DFT results

[r2SCAN+SOC] tetragonal HfIn₈Ta₃ [I4/mmm, no. 139] (remark: doubtful): energy of mixing from HfIn2 and TaIn2 in the P4/mmm structure = -3.591 meV/atom
[DFT-LDA] HfTaIn4 [P4/mmm] (remark: doubtful: it includes the strain energy of another functional's geometry): energy of mixing from HfIn2 and TaIn2 in the P4/mmm structure = -7.644 meV/atom